Calculated properties

TiHfSi2 [Pmc21], substitutional tantalum on the titanium site (Ta(Ti)), 25% Ta substitution by DFT (PBE) => length of lattice vector a 3.729 Å, b-axis length 5.142 Å, c-axis length 6.732 Å, mean dopant-site bond length (CN = 7) 2.711 Å, change in average atomic volume 0.002 %